{"compound": "GaRh3La3", "space_group": "#63", "method": "r2SCAN", "Bader volume averaged over La sites [Å^3]": 22.6, "Bader volume averaged over Rh sites [Å^3]": 24.2, "Bader volume averaged over Ga sites [Å^3]": 18.3}
{"compound": "LiCmCl4", "space_group": "I41/a", "method": "r2SCAN", "width of the fully spin-polarized energy window below the VBM [eV]": 0.15, "conduction band edge splitting ΔE_c between spin channels [eV]": 1.23}
{"compound": "VBaNa2Se4", "space_group": "#121", "method": "r2SCAN+rVV10", "number of 5p electrons per barium atom in filled states": 6.0, "DOS-weighted average of E − E_F over occupied Ba 5p states [eV]": -13.52, "number of 3d electrons per vanadium atom in filled states": 3.6, "DOS-weighted average of E − E_F over occupied V 3d states [eV]": -2.56, "number of 4p electrons per selenium atom in filled states": 5.0, "DOS-weighted average of E − E_F over occupied Se 4p states [eV]": -2.61}
{"compound": "CuAgS", "space_group": "#63", "method": "r2SCAN", "stiffness matrix element C44 [GPa]": 6.5, "stiffness matrix element C55 [GPa]": 15.1, "stiffness matrix element C66 [GPa]": 20.9}
{"compound": "AlV2Ta", "space_group": "#123", "method": "r2SCAN", "magnitude of the V quadrupole coupling constant [MHz]": 3.58, "highest V NQR frequency [MHz]": 0.700, "V_zz(Al) [×10²¹ V/m²]": 1.35, "(V_xx − V_yy)/V_zz at the Al site": 0.00, "magnitude of the Al quadrupole coupling constant [MHz]": 4.79, "highest Al NQR frequency [MHz]": 1.44}
{"compound": "AuFe3O", "space_group": "#63", "method": "r2SCAN", "3d-projected local density of states at the Fermi level per eV per iron atom": 0.40, "5d-projected local density of states at the Fermi level per eV per gold atom": 0.076, "2p-projected local density of states at the Fermi level per eV per oxygen atom": 0.090}
{"compound": "CaZn2TeO6", "space_group": "R3", "method": "r2SCAN", "effective mass of electrons [m_e]": 0.35}
{"compound": "Cs3HSe", "space_group": "#59", "method": "r2SCAN+rVV10", "electron effective mass along the b axis [m_e]": 0.79, "electron m* (∥ a) [m_e]": 0.97, "electron m* (∥ c) [m_e]": 1.4}
{"compound": "ZrScLiS4", "space_group": "#74", "method": "r2SCAN", "number of 3d electrons per scandium atom in filled states": 1.6, "number of 4d electrons per zirconium atom in filled states": 2.5, "number of 3p electrons per sulfur atom in filled states": 4.8, "sulfur 3p band centre (filled states only, valence band top at zero) [eV]": -2.00}
{"compound": "SnAu8Sb2", "space_group": "#2", "method": "r2SCAN", "number of 5d electrons per gold atom in filled states": 9.7, "DOS-weighted average of E − E_F over occupied Au 5d states [eV]": -4.58, "number of 5s electrons per tin atom in filled states": 1.7, "DOS-weighted average of E − E_F over occupied Sn 5s states [eV]": -7.28, "number of 5p electrons per tin atom in filled states": 2.6, "DOS-weighted average of E − E_F over occupied Sn 5p states [eV]": -4.15}
{"compound": "SnCuLaSeS2", "space_group": "#63", "method": "r2SCAN", "ρ_calc [g/cc]": 5.24}
{"compound": "Rh2LaB2N", "space_group": "#139", "method": "r2SCAN", "formation energy [eV/atom]": -1.1}